First-principles data

amorphous InGaZnO4 of low density (5.24 g/cm³), Ga atom (bonded to 4 O at 1.81 to 1.87 Å), defect-free, quenched sample 7; r2SCAN (remark: such values missed their lab check; a learned potential made the glass); C_Q(⁷¹Ga) -17.1 MHz; electric-field-gradient (EFG) asymmetry η 0.88
Ru(0001), with a quarter layer of O in hcp hollows (2×2), C atom (in C2H6Al; bonded to 3 H and Al, and to Ru of the surface) of reacted AlMe3 (split into C2H6Al (on O and Ru) and CH3 (on Ru)), coverage 0.99 per nm²; RPBE ΔSCF on r²SCAN+rVV10 geometries (remark: its lab check passed, but had no case like this; other products may be lower); C 1s core-electron binding energy (CEBE) from EF on a scale anchored to one measured line 283.40 eV
hydroxylated low-cristobalite SiO2(101) with 4.9 non-geminal silanols per nm², etch step (*O)3SiF + HCl(g) → (*O)2SiClF + *OH (HCl breaking the Si-O back bond), surface area of 1.63 nm² per cell; transition-state theory on rev-vdW-DF2//r²SCAN+rVV10 (remark: r2SCAN+rVV10 missed its lab check on barriers); log10(rate/s⁻¹) per free site, from the gas at 1 Torr and 25 °C -17.5; log10(rate/s⁻¹) per free site, from the gas at 1 Torr and 250 °C -9.1; log10(rate/s⁻¹) per free site, from the gas at 1 Torr and 600 °C -4.5; log10 of the rate constant (s⁻¹) from the adsorbed state at 25 °C -14.8; log10 of the rate constant (s⁻¹) from the adsorbed state at 250 °C -3.4; log10 of the rate constant (s⁻¹) from the adsorbed state at 600 °C 2.7
EtCOOH adsorbed on Si(100)-(2×1), with one Cl on each dimer atom, coverage 0.85 per nm², reacted: 1 of its O on 1 Si, 1 of its C on 1 Si, inserted into a surface bond, and in the surface 1 Si-Si bond opened; RPBE-D3//r²SCAN+rVV10 (remark: not checked against measurements; other products may be lower); ΔE_ads, reactive, from the gas phase (exothermic < 0) 0.40 eV
isolated slab with 4 metal-atom layers built from bulk P42/nmc HfO2 in the (001) orientation, 2 adsorbed H2O per face per 25 Å² surface unit cell, indices based on a 3.6 × 3.6 × 5.2 Å unit cell; LDA on r²SCAN+rVV10 geometries (remark: not checked against measurements); energy of the parent bulk crystal relative to the bulk monoclinic (P21/c) phase 114.6 meV per cation